First-principles data

hexagonal Ru (P6<sub>3</sub>/mmc), atomic Br adsorbate on the (0001)-oriented surface, (01-19) vicinal, no reconstruction, step B (close-packed, triangular microfacet), alternating A/B steps, average terrace width 10.5 Å, Br* in a mid-terrace hcp hollow, CN = 3 (terrace Ru), 1 Br/8.1 Å of step; r²SCAN+rVV10 on rescaled PBEsol geometries (remark: not checked against measurements); energy relative to the most stable terrace site: 0.07 eV
cubic NiAl (Pm-3m), atomic F adsorbate on the (110)-oriented surface, F adsorbed in the middle of the terrace on unreconstructed vicinal (5 4 -1), binding to 2 terrace Al, 10.5 Å wide terraces, one F every 9.9 Å along the [1-11] step direction; r²SCAN+rVV10 on rescaled PBEsol geometries (remark: not checked against measurements); energy relative to the most stable terrace site: 0.00 eV